CHF3 adsorbed on the clean GaAs(110) surface, associative (non-dissociative) adsorption at 0.74 nm⁻² by r2SCAN+rVV10 -> shortest nonbonded F···Ga distance between adsorbate F and surface Ga 2.65 Å, largest change in C-F bond length on adsorption 0.024 Å, largest change in C-H bond length on adsorption -0.001 Å